Calculated properties

| Formula | Symmetry | Theory | Field gradient Vzz at K [10²¹ V/m²] | Asymmetry η of the gradient at K | Quadrupole resonance frequency of ³⁹K [MHz] | Quadrupole coupling of ³⁹K [MHz] |
|---|---|---|---|---|---|---|
| K2GeF6 | #164 | r²SCAN | 0.37 | 0.00 | 0.27 | 0.53 |
| K2BaGe2Te2O12 | P-3 | r²SCAN | -6.42 | 0.00 | 4.68 | 9.37 |